{"compound": "lithium sodium oxide (LiNaO)", "space_group": "#129", "method": "LDA", "energy of formation [eV/atom]": -1.8}